Simulation summary

We ran HSE06 ΔSCF on r²SCAN+rVV10 geometries on a surface Si atom (bonded to 3 Si, and to Cl of the adsorbate; 2.1 Å below the adsorbate-free surface's top heavy atom) beside reacted ClF3 (split into Cl (on Si) and 3 × F (on Si)) on hydrogen-passivated Si(110) surface with one H per outermost Si atom (coverage 0.80 per nm²) (remark: other products may be lower) and found that its Si 2p3/2 core ionization energy (relative to the vacuum level of the surface with no adsorbate, calibrated using one experimental peak) is 104.80 eV and its XPS chemical shift of Si 2p3/2 from the substrate component is 0.84 eV.